formula & symmetry & case & functional & remark & result & experiment \\
\hline
CdHgZn2Se4 & Cm & - & GGA-PBEsol & - & mean atomic volume 25.3 Å^3/atom & - \\
ordered Hg$_{0.2}$Zn$_{0.8}$S$_{0.2}$Se$_{0.8}$ & R3m & (10$\bar{1}$0) in-plane biaxial strain of -1% & GGA-PBEsol & - & minimum optical phonon frequency ω$_{min}$ at the Γ point (imaginary modes negative) 20.37 cm-1 & - \\
MgLaZn & P$\bar{6}$2m & - & PBEsol+SOC & - & calculated energy band gap 0.00 eV & - \\
K2PbSe2 & P-3m1 & - & r²SCAN & - & mean atomic volume 33.2 Å^3/atom & - \\
BaSn$_{3}$Te$_{4}$ & Pm$\bar{3}$m & - & GGA-PBEsol & - & Debye temperature Θ$_{D}$ from the average sound velocity 189.4 K & - \\
HfGe2TiO8 & Cmmm & - & LDA & - & calculated energy band gap 1.44 eV & - \\
YHfPt$_{4}$Ga$_{2}$ & P$\bar{6}$m2 & - & PET-OMat-S (machine-learned potential) & - & enthalpy of formation -1.01 eV/atom & - \\
LaZrAs & P4/nmm & - & HSE06 & - & calculated energy band gap 0.00 eV & - \\
1T-SnS$_{2}$ & - & - & LDA & - & calculated energy band gap 1.01 eV & band gap 2.31 eV \\
TaNb$_{2}$Mn & Immm & - & MACE-MPA-0 (machine-learned potential) & - & mean atomic volume 16.3 Å^3/atom & - \\
Si$_{7}$C & I$\bar{4}$2m & - & GGA-PBEsol & - & stiffness matrix element C33 186.3 GPa; stiffness matrix element C44 90.38 GPa; ν (Hill average) 0.232; Vickers hardness (empirical model) 11.23 GPa; longitudinal sound velocity v$_{l}$ (polycrystalline) 9.163 km s⁻¹; polycrystalline transverse sound velocity 5.414 km s⁻¹ & - \\
ordered HgSi$_{0.25}$Ge$_{0.75}$ & R3m & - & r²SCAN & - & mean atomic volume 26.4 Å^3/atom & - \\
GeSn$_{2}$C$_{3}$ & P3m1 & - & r²SCAN-L & - & conduction-band effective mass 0.12 m_0 & - \\
Zr3SeTe5 & P3m1 & +1.6% biaxial strain in the (0001) plane, other dimensions held & mBEEF & - & calculated energy band gap 0.00 eV & - \\
RhBr$_{3}$ & C2/m & at p = 1 GPa & HSE06+D3 & - & calculated energy band gap 2.56 eV & - \\
TaTiMo$_{3}$ & I4mm & - & MS1 & - & electronic DOS in a window of about ±0.2 eV centered on the Fermi energy 0.855 states/eV per atom & - \\
ordered YTa$_{0.5}$Nb$_{0.5}$Se$_{4}$ & C2 & - & GGA-PBEsol & - & enthalpy of formation -1.11 eV/atom & - \\
LaIrAs & I4$_{1}$md & (100) in-plane biaxial strain of +1% & HSE06 & - & calculated energy band gap 0.00 eV & unstrained LaIrAs (I41md): band gap 0 eV (a metal, no gap) \\
TaPt$_{2}$ & Immm & - & r²SCAN & - & cell parameter a 2.836 Å; unit cell dimension b 3.915 Å; unit-cell parameter c 8.536 Å; theoretical density 20.01 g cm⁻³; mean nearest-neighbour distance 2.791 Å; min. Pt–1NN distance 2.791 Å & - \\
Ga$_{4}$NAs$_{2}$Sb & I$\bar{4}$ & - & SevenNet-l3i5+D3(BJ) (machine-learned potential) & - & compression modulus 67 GPa & - \\
Ti3MnFe2 & P4/mmm & at 8 GPa & WC & - & magnetic moment per atom 0.06 Bohr magnetons per atom & - \\
Cu$_{2}$Al$_{3}$ & P$\bar{3}$m1 & shear strain of +2.4% between the [11$\bar{2}$0] and [0001] directions & r²SCAN & without LO-TO splitting & top zone-centre optical mode 361 cm-1 & - \\
Cu2CdSiSTe2Se & Cm & +2.4% shear strain between [100] and [010] & AM05 & - & calculated direct gap E$_{g}$,dir 0.355 eV & - \\
ordered FeGa$_{0.5}$Al$_{0.5}$ & I4/mmm & - & MACE-MPA-0 (machine-learned potential) & - & mean atomic volume 12.1 Å^3/atom & - \\
Mg3SnO & Pm-3m & - & r²SCAN & - & calculated energy band gap 0.00 eV & - \\
Cd$_{2}$SnHgS$_{2}$Te$_{2}$ & Cm & - & r²SCAN & - & enthalpy of formation -0.37 eV/atom & - \\
LiScAgGa & I$\bar{4}$m2 & - & r²SCAN & - & mean atomic volume 16.5 Å^3/atom & - \\
Pt$_{5}$ZnSe & P4/mmm & - & r²SCAN+rVV10 & - & mean atomic volume 15.8 Å^3/atom & - \\
PbO & I4/m & - & HISS & doubtful: the k-points may have missed a band edge, or a crossing of bands & calculated energy band gap 2.41 eV & PbO (phase not stated): band gap 2.8 eV \\
CoPtAl$_{5}$ & Cm & - & r²SCAN & - & electrical resistivity at 300 K 15.2 micro-ohm cm & - \\
RbGeSbBr$_{6}$ & P312 & - & GGA-PBEsol & - & compression modulus 11 GPa & - \\
LaPtSi$_{3}$ & Fmm2 & - & SOGGA & - & electronic DOS in a window of about ±0.4 eV centered on the Fermi energy 0.306 states/eV per atom & - \\